Calculated properties

Within r2SCAN, Ga substituting for Sn (site 2 of 3) in HfSn3O8 (Pmmm) (1 in 6) is found to have a substitution energy of 1.98 eV.
Within PET-OMat-S (machine-learned potential), P substituting for Se in Mg2Cd2SeTe3 (Amm2) (1 in 4) is found to have a substitution energy of 1.65 eV.
Se substituting for N (next to 2 In and 4 Sc) in Sc4InN5 (C2/m) (1 in 15) was studied in LDA (remark: doubtful: it includes the strain energy of another functional's geometry), where its substitution energy equals 3.47 eV.
Within SevenNet-0+D3(BJ) (machine-learned potential), I substituting for Se in Se (P3121) (1 in 27) is found to have a substitution energy of -0.24 eV.
Within PBEsol, S substituting for N (site 2 of 4) in YAl3N4 (P3m1) (1 in 16) (remark: doubtful: it includes the strain energy of another functional's geometry) is found to have a substitution energy of 2.16 eV.
Within PBE, Si_Ga (site 4 of 5) in AlGa5Sb6 (P3m1, #156) (1 in every 15 substituted) (remark: doubtful) is found to have a substitution energy of 1.06 eV.
Within LDA, C_N (next to 3 Sc and 3 Y) in Sc2YN3 (P-3m1, #164) (1 in every 12 substituted) (remark: doubtful: it includes the strain energy of another functional's geometry) is found to have a substitution energy of 4.98 eV.
Bi_Co in Ni2CoS4 (Fddd, #70) (1 in every 4 substituted) was studied in optB88-vdW (remark: doubtful: it includes the strain energy of another functional's geometry), where its substitution energy equals 2.56 eV.
Si_Ga (site 1 of 3) in ordered In0.25Ga0.75N (P3m1, #156) (1 in every 12 substituted) was studied in r2SCAN (remark: doubtful: it includes the strain energy of another functional's geometry), where its substitution energy equals -0.20 eV.
Cd_Al (next to 3 As and 1 P) in ordered AlP0.5As0.5 (R3m, #160) (1 in every 14 substituted) was studied in PBEsol, where its substitution energy equals 1.75 eV.
Sb_Sn in SnTiS3Se (P3m1, #156) (1 in every 4 substituted) was studied in PBE+rVV10L (remark: doubtful: it includes the strain energy of another functional's geometry), where its substitution energy equals 0.82 eV.
Within r2SCAN, Nb_Mo (site 1 of 2) in δ3-molybdenum mononitride (1 in every 16 substituted) (remark: doubtful: it includes the strain energy of another functional's geometry) is found to have a substitution energy of -1.25 eV.
Cl_Se (next to 3 W) in TaWSe2Te2 (P3m1, #156) (1 in every 8 substituted) was studied in rev-vdW-DF2, where its substitution energy equals 0.38 eV.
Within PBE, Sb_Ge (site 6 of 7) in ordered Ge0.875Sn0.125 (P3m1, #156) (1 in every 28 substituted) (remark: doubtful) is found to have a substitution energy of 0.37 eV.
As_S (next to 2 Si) in ordered Sn0.5Si0.5S2 (P-4m2, #115) (1 in every 16 substituted) was studied in PBE+D3(BJ) (remark: doubtful), where its substitution energy equals 1.70 eV.
Vanadium replacing W (site 1 of 2) in W2Zr2C3 (R3m, #160) (1 in every 8 substituted) was studied in r2SCAN (remark: doubtful: it includes the strain energy of another functional's geometry), where its substitution energy equals -0.65 eV.